First-principles data

(101)-oriented alpha-cristobalite SiO₂ with a silanol number of 4.9 OH/nm2 (all single silanols), reaction O-H* + SiHMe3 → O-SiMe3* + H2 (first ligand exchange), cell area 1.63 nm² by HSE06-D3(BJ)//r²SCAN+rVV10 with a CCSD(T) cluster correction (remark: r2SCAN+rVV10 missed its lab check on barriers) => reaction barrier with respect to the adsorbed initial state 1.80 eV, ETS relative to the separated reactants 1.37 eV, reverse energy barrier from the product state before desorption 2.89 eV, overall ΔE‡ including the desorption step (greatest rise from any state to any that follows it) 1.80 eV